First-principles data

SiC (#156), P at the C position (site 4 of 5), 1 in 20 / DFT-PBE (remark: doubtful: it includes the strain energy of another functional's geometry) / energy of substitution: 2.63 eV
LaY2AlO6 (R3), Bi substituting for Y (site 1 of 2), 1 in 6 / DFT-PBEsol / energy of substitution: 6.09 eV
Cd₃Nb₂P₄ (#215), Al at the Cd position, 1 in 12 / PET-MAD-S 1.6 (machine-learned potential) / energy of substitution: -0.80 eV
Ga2Te5 (I4/m), Ge substituting for Ga, 1 in 8 / DFT-PBEsol / energy of substitution: 1.05 eV